Zr$_6$MoTe$_2$ (P$\bar{6}$2m, no. 189) by r²SCAN -> states at Fermi level with spin-orbit coupling 0.86 per eV per atom
La$_2$O$_2$(O$_2$) (C2/m, no. 12) by HSE06 -> calculated band gap 4.52 eV
RbThS$_2$F (P2$_1$/m, no. 11) by r2SCAN+rVV10 -> nearest neighbours (Th–F) 2.17 Å, nearest neighbours (Th–S) 2.74 Å, nearest neighbours (Rb–F) 2.76 Å
Ca$_3$Pd$_4$Bi$_2$As$_2$ (P$\bar{3}$m1, no. 164) by r²SCAN -> wavelength (dip in reflectance) 420 nm, reflectance (dip in reflectance) 39 %
Sc$_5$Co$_2$Ag (I4/mcm, no. 140) by r²SCAN -> volume 19.1 Å³ per atom
SrP5 (P21/m) by r²SCAN -> formation energy -0.49 eV per atom
Sr$_2$LaMg$_2$In$_2$ (R$\bar{3}$m, no. 166) by r²SCAN -> states at the Fermi level per eV per atom of its element (Sr 4d) 0.42, states at the Fermi level per eV per atom of its element (La 5d) 0.71, states at the Fermi level per eV per atom of its element (La 4f) 0.065, states at the Fermi level per eV per atom of its element (In 5s) 0.014, states at the Fermi level per eV per atom of its element (In 5p) 0.33
AgHgBr$_4$ (C2/m, no. 12) by r2SCAN+rVV10 -> nearest neighbours (Ag–Br) 2.64 Å, nearest neighbours (Hg–Br) 2.71 Å
CuAu5Ga2 (Pbam) by r²SCAN -> unscreened plasma energy of free electrons 5.96 eV, least unscreened plasma energy over polarisations 4.80 eV, plasmonic quality −ε1/ε2 at 633 nm 0.80, sunlight absorbed by an opaque piece 26 %, daylight through a 10 nm film 23 %, width of hyperbolic range 0.00 eV
BaSbO$_3$ (R$\bar{3}$, no. 148) by r²SCAN -> quadrupole coupling size (O) 6.18 MHz, highest NQR line (O) 1.85 MHz
Sr$_3$Al$_2$HfO$_9$ (P$\bar{3}$m1, no. 164) by r²SCAN -> resistivity times mean free path along worst axis 45.3 ×10⁻¹⁶ Ω m², spin polarisation of current -99 %
TlWF$_6$ (P$\bar{1}$, no. 2) by r2SCAN+U -> effective density of valence states at 300 K 6.2e+20 per cm³, distance to the next valence band of its spin 2.34 eV, distance to the valence top of the other spin 2.23 eV